Calculated properties

Sc₅Ni₄Rh (P4/mmm) by DFT (r2SCAN) -> energy of formation -0.6 eV per atom
Ca₁₀(PO₄)₆S (P3̄) by DFT (r2SCAN) -> electrons per atom (filled shells, P 3p) 1.0, band centre from the valence band top (filled shells, P 3p) -5.81 eV, electrons per atom (filled shells, O 2p) 5.2, band centre from the valence band top (filled shells, O 2p) -3.49 eV, electrons per atom (filled shells, S 3p) 5.4, band centre from the valence band top (filled shells, S 3p) -0.29 eV
K₂S₂O₇ (C2/c) by DFT (r2SCAN) -> elastic constant (C46) -4.8 GPa
Ba₄AlAs₄ (P4₂/nmc) by r²SCAN+rVV10 -> quadrupole coupling size (Al) 1.16 MHz, highest NQR line (Al) 0.348 MHz, field gradient Vzz (As) 6.38 ×10²¹ V/m², field gradient's asymmetry (As) 0.55, quadrupole coupling size (As) 48.0 MHz, highest NQR line (As) 25.2 MHz